Computed values

cubic BiGaO3 by PBEsol => average volume per atom 11 Å³/atom
TaCu2 [Fd-3m, No. 227] by PBE => D_calc 12.27 g cm⁻³, mean nearest-neighbour (NN) spacing 2.593 Å, a-axis length 6.934 Å, mean distance d_avg of the 6 nearest atoms from the Cu site 2.452 Å
SnGe2Te3 [P-3m1, No. 164], +1% equibiaxial strain in (0001) by PBE => average volume per atom 29 Å³/atom
Ti3PtSi4 [Pm] by PET-OMat-S (machine-learned potential) => G_VRH 54.39 GPa, E_VRH 144.4 GPa, Hill-averaged Poisson ratio 0.327, isotropic aggregate V_P 5.821 km s⁻¹, transverse acoustic velocity v_T in polycrystalline form 2.950 km s⁻¹, Debye temperature from elastic wave velocities 399.3 K